First-principles data

Q: What does r²SCAN give for a substitutional indium impurity at the bismuth site (11-fold site) in a sheet of BiCu (1/16 substitution)?
A: The lattice parameter along the a axis is 4.238 Å, the b is 5.103 Å, the geometric thickness (center to center of the outermost atoms) is 5.002 Å, the mean distance between the dopant and its 11 nearest neighbours is 3.077 Å and the relative change in area per atom is -0.552 %.

Q: What does HSE06 give for Ca substituting for Sr in Ba2SrTeO6 (R-3) (1 in 4)?
A: The calculated maximum gap around the Fermi energy is 5.273 eV and the calculated energy gap between occupied and unoccupied states is 5.273 eV.

Q: What does PET-OMat-S (machine-learned potential) give for V₂MnCa₂O₈ (C2/m)?
A: The isotropic shear modulus μ (Hill approximation) is 49.80 GPa, the E_Hill is 131.5 GPa, the highest Gamma-point phonon wavenumber of the calculated cell is 632.0 cm^-1, the energy of mixing ΔE_mix (reference states: Ca₂V₃O₈ and Ca₂Mn₃O₈, both in space group C2/m) is -10.20 meV per atom, the VRH Poisson's ratio is 0.320 and the isotropic aggregate VP is 7.045 km/s.

Q: What does r²SCAN give for RuTa₅ (P4/mmm)?
A: The lattice parameter along the a axis is 3.222 Å and the unit-cell edge length c is 9.923 Å.